| formula | system | theory | remark | C_Q (e²qQ/h) of ¹⁷O [MHz] | asymmetry ηQ of the quadrupole coupling tensor |
|---|---|---|---|---|---|
| a-InGaZnO4 (low density, 5.53 g/cc) | O atom (bonded to 3 In at 2.04 to 2.13 Å), defect-free, melt-quenched sample 7 | r2SCAN | such values missed their lab check; a learned potential made the glass | 4.97 | 0.28 |
| amorphous In-Zn mixed oxide with a molar In-to-Zn ratio of 2:1 | O atom (of a hydroxyl; neighbours In at 2.14 Å (which has 6 O), In at 2.17 Å (6 O); H at 0.976 Å; 0.98 Å from the defect) at interstitial H (charge -1; as a hydroxyl; nearest metals In at 2.5 Å, In at 2.8 Å, In at 2.8 Å, In at 3.1 Å and In at 3.4 Å) | r2SCAN | such values missed their lab check; a learned potential made the glass; metals trap two of the electrons, and in HSE06 such forms are almost never as stable as charge +1; includes a lasting rearrangement of the glass | -5.67 | 0.84 |